Simulation summary

Compound; Symmetry; System; Method; Remark; Result
clean Ru(0001) surface; -; "band of the C-C stretch of CH3 bonded to C (mixed with the rock of CH3 bonded to C; the highest in wavenumber of 4 such; 2 modes per cell) at the reacting site after the step SiH3(NiPr2) → SiH3* + NiPr2*, 1.0 nm² supercell"; rev-vdW-DF2; the product may have lower forms; mean length of the bonds involved in the stretch 1.534 angstrom
bare bixbyite Y2O3(111); -; reaction YCl3* + CO(g) → YCl3(CO)* at a top Y atom (originally bonded to 5 O), 1.94 nm² cell; r2SCAN+rVV10; "not checked against measurements; a state may be metastable"; reaction energy of the ligand uptake step 0.27 eV
Ta5N6; P63/mcm; Mn_Ta center, most stable of the symmetry-inequivalent sites; optB86b-vdW on r2SCAN geometries; a structure wasn't relaxed in its final electronic state; atomic magnetic moment of manganese 3.76 Bohr magnetons
Pca2_1 ZrO2 (001) slab in vacuum (6 cation layers); -; bulk P ∥ c, 1×2 cell, 2 × [OH⁻(ads) on the +P face, H⁺(ads) on the −P face] per 53 Å² cell; one-shot HSE06 on r2SCAN+rVV10 orbitals and geometries; "not checked against measurements; rough, as the bare film leaves this phase"; reaction energy relative to the bare film per pair of charges added to the surfaces, with uptake of H2O (negative if favorable) -0.634 eV
GaAs (110) surface, otherwise clean; -; "reaction Al(CH3)2* → AlCH3* + CH3* (decomposition of an adsorbed fragment; the group's CH3 moves to a surface Ga atom that is bonded to its site, and its Al atom bonds to a surface As atom that is two bonds from its site) at two bonded surface atoms (Ga-CH3 and As-Al(CH3)2), surface cell area 1.35 nm²"; transition-state theory on HSE06-D3(BJ)//r2SCAN+rVV10; "r2SCAN+rVV10 missed its lab check on barriers; the surface rearranged as it relaxed"; "log10 k (s⁻¹) for barrier crossing from the initial state of the path, 400 °C 8.3; log10 k (s⁻¹) for barrier crossing from the initial state of the path, 550 °C 9.0; log10 k (s⁻¹) for barrier crossing from the initial state of the path, 700 °C 9.5"
A-La2O3; -; Bi_La center, charge +2, on the O site with 4 La at 2.37 to 2.45 Å, atom: O with 1 Bi at 2.21 Å and 5 La at 2.65 to 3.25 Å, 2.2 Å from the defect; PBEsol ΔSCF on r2SCAN geometries; such values missed their lab check; "O 1s core-level shift relative to the same site in the perfect crystal 0.83 eV; O 1s core-level shift with respect to the site-averaged pristine bulk value 0.57 eV"
Ga7AlAs8; F-43m; Au on Ga's site, an ordered alloy, on the 4a site with 4 As neighbours at a mean 2.46 Å; r²SCAN; -; "nearest-neighbour distance d_NN of Au (neighbour: As), charge -1 2.49 angstrom; Au dopant offset from the lattice site at q = -1 0.06 angstrom; nearest-neighbour distance d_NN of Au (neighbour: As), charge -2 2.47 angstrom; Au dopant offset from the lattice site at q = -2 0.04 angstrom"
HfO2; Pca21; C on O's site next to Si on Hf's site, charge +4, at a 4-fold site of O, C1 symmetry, atom: the defect's Si, with 4 O, 1 C and 1 Hf as neighbours; r²SCAN; -; "largest eigenvalue of the on-site force-constant matrix (all other atoms held fixed) 48.1 eV/Å²; self-force constant along the middle principal axis with the rest of the lattice frozen 40.1 eV/Å²; self-force constant along the softest principal axis with the rest of the lattice frozen 19.5 eV/Å²"
a-InGaO (In:Ga = 1:1); -; O atom (bonded to 1 In and 2 Ga at 1.79 to 2.09 Å), pristine structure from quench run 7; HSE06 on r2SCAN geometries; "such values missed their lab check; a learned potential made the glass"; electric quadrupole coupling constant C_Q of the O-17 nucleus 5.13 MHz
gas-phase dissociative electron attachment e⁻ + TeCl(NEt2) → Te(NEt2)⁻ + Cl; -; -; r2SCAN-D4//ωB97X-D3(BJ); not checked against measurements; 0 K thermochemical threshold energy 1.16 eV
a shorted capacitor of wurtzite Al0.86B0.14N (0001) between Mo(111) electrodes; -; 8 cation planes thick, ordered alloy with zigzag chains of the rarer cation, bcc Mo strained to fit the film, abrupt single-domain model; r2SCAN+rVV10; not checked against measurements; E_z in the film (+z along the out-of-plane polarization) -4.8 MV/cm
a-In–Ga–Zn–O with cation ratio In:Ga:Zn = 1:2:1; -; "Ga atom (bonded to 4 O; 3.61 Å from the defect) at interstitial H (charge +1; as a hydroxyl; nearest metals Ga at 2.4 Å, Ga at 2.5 Å, Zn at 2.9 Å, In at 3.1 Å and Ga at 3.2 Å)"; r²SCAN; "such values missed their lab check; a learned potential made the glass"; "C_Q (e²qQ/h) of ⁷¹Ga -7.1 MHz; quadrupolar asymmetry parameter η_Q 0.64"